Crystal, Space group, Functional, Remark, Formation energy per atom [eV atom⁻¹]
tetragonal Ru4RhHf5, No. 123, r²SCAN-L, doubtful: it includes the strain energy of another functional's geometry, -0.8
monoclinic SnMg2O4, No. 12, TPSS, -, -2.3
hexagonal ordered SrNi2Mg1.5Zn1.5, No. 191, DFT-r2SCAN, -, -0.1
trigonal Bi2NiSr3O9, No. 164, optB88-vdW, doubtful: it includes the strain energy of another functional's geometry, -1.9